Computed values

Q: What does r2SCAN give for TiPdPb in P-4m2, No. 115?
A: The crystal density is 9.76 g cm⁻³, the E_compound − E_competing phases is 33 meV per atom and the cohesion energy is 4.22 eV/atom.

Task: estimate the r2SCAN result for Be2GaF7 in R-3, No. 148.
Answer: crystal density 2.85 g cm⁻³, E_compound − E_competing phases 9 meV per atom and cohesion energy 4.91 eV/atom

Task: estimate the r2SCAN result for Pr23Os7Cd4 in P6_3mc, No. 186.
Answer: crystal density 8.36 g cm⁻³, E_compound − E_competing phases 9 meV per atom and density of states at the Fermi energy 0.87 per eV per atom

Q: What does r2SCAN+U give for Ti8O13 in R-3, No. 148?
A: The crystal density is 3.88 g cm⁻³ and the E_compound − E_competing phases is 36 meV per atom.